According to r2SCAN meta-GGA, Ca2Ag4Ga3Al (space group P-4m2) (remark: metallic, and in good metals electrons carry most of the heat) has a Pugh's ratio B/G of 3.35, a speed of longitudinal sound waves of 4.00 km/s, a shear wave velocity of 1.85 km/s, a mean sound speed of 2.08 km/s, a θD of 227 K and a κL,min of 0.57 W/m·K. According to r2SCAN+rVV10, C₁₀H₄F₂ (space group P2₁/c) has a Pugh's ratio B/G of 2.07, a speed of longitudinal sound waves of 3.61 km/s, a shear wave velocity of 1.96 km/s, a mean sound speed of 2.19 km/s, a θD of 295 K and a κL,min of 0.86 W/m·K. At the r2SCAN meta-GGA level, WFe4Ru (space group F-43m) (remark: metallic, and in good metals electrons carry most of the heat) shows a Pugh's ratio B/G of 2.25, a speed of longitudinal sound waves of 5.46 km/s, a shear wave velocity of 2.89 km/s, a mean sound speed of 3.23 km/s, a θD of 414 K and a κL,min of 1.2 W/m·K. At the r2SCAN meta-GGA level, intermetallic TaNb₈ (space group I4/mmm) (remark: metallic, and in good metals electrons carry most of the heat) shows a Pugh's ratio B/G of 5.76, a speed of longitudinal sound waves of 4.81 km/s, a shear wave velocity of 1.81 km/s, a mean sound speed of 2.05 km/s, a θD of 233 K and a κL,min of 0.68 W/m·K.